Computed values

amorphous form of InGaZnO4, O atom (neighbours Ga at 1.86 Å (which has 4 O), Zn at 2.02 Å (4 O), In at 2.19 Å (5 O), In at 2.26 Å (6 O); 2.57 Å from the defect) at an O vacancy (charge 0; the missing O was bonded to 2 In, 1 Ga and 1 Zn; nearest metals In at 2.1 Å, Zn at 2.2 Å, In at 2.3 Å, Ga at 2.4 Å and Zn at 3.3 Å) by r²SCAN with half a core hole (remark: such values missed their lab check; a learned potential made the glass) => defect-induced shift of the same atom's O K-edge onset -0.29 eV, shift of the intensity-weighted mean energy of the O K-edge absorption vs. the same atom with the defect absent -0.13 eV